Computed values

| crystal | symmetry | case | theory | result |
|---|---|---|---|---|
| hexagonal MoReSe₄ | P6̄m2, no. 187 | - | DFT-LDA | net moment 0.0 μB per atom |
| monoclinic W₂Mo₂Ge₃Si₅ | Pm, no. 6 | uniaxial [010] strain of +3% | DFT (PBEsol) | calculated band gap 0.0 eV |
| monoclinic Sn₄NF₄Cl | Cm, no. 8 | - | DFT-LDA | volume 19 Å³ per atom |
| Ta₄SeTe | - | two-dimensional (2D) nanosheet, +0.75% in-plane uniaxial strain perpendicular to the shortest lattice vector | DFT (PBE) | work function 3.8 eV |